First-principles data

| Crystal | System | Theory | Stress along the loading direction at 18% strain [GPa] | Stress along the loading direction at 19.5% strain [GPa] |
|---|---|---|---|---|
| Bi segregated to a substitutional site at the Σ5 (210)[001] STGB in fcc Cu | GB coverage of one Bi atom per 0.14 nm², uniaxial strain along the GB normal at 0 K with no lateral strain, 30-site bicrystal supercell, shortest dimension 3.6 Å, 12 Å between GBs, zero strain at the solute-free bicrystal length, positive in tension | r2SCAN meta-GGA | 9.8 | 10.6 |